First-principles data

* 4H-silicon carbide, P_Si-v_Si complex, hexagonal and quasi-cubic Si sites, net spin 3 μB at charge 0 and 2 μB at charge -1, metastable configuration at charge 0: r2SCAN (remark: this method missed its lab check) E(0/−) - E_VBM 1.32 eV, E_CBM - E(0/−) 1.29 eV